DFT results

Compound, System, Functional, Remark, "log10 of the forward rate constant in s⁻¹ at 200 °C, per site at unit coverages", "log10 of the forward rate constant in s⁻¹ at 300 °C, per site at unit coverages", "log10 of the forward rate constant in s⁻¹ at 400 °C, per site at unit coverages", "log10(k_rev/s⁻¹) at 300 °C, per site at unit coverages"
the reaction MoO2(acac)2* + H* → MoO2(acac)* + Hacac* on Mo(110), "Hacac: acetylacetone (enol), acac: acetylacetonate", harmonic transition-state theory on rev-vdW-DF2, "this method missed its lab check on barriers; the saddle is only one stage's, and another may be higher; DFT didn't follow the whole path", -5.1, -1.9, 0.4, -2.4
elementary step cyclo[C(CC)CHCHCHCHCH]* + O* -> cyclo[C(CC)CCHCHCHCH]* + OH* on the Ru(10-15) surface, -, harmonic transition-state theory on r2SCAN+rVV10//rev-vdW-DF2, the same calculation in rev-vdW-DF2 missed its lab check on barriers, -3.4, -0.5, 1.5, 2.8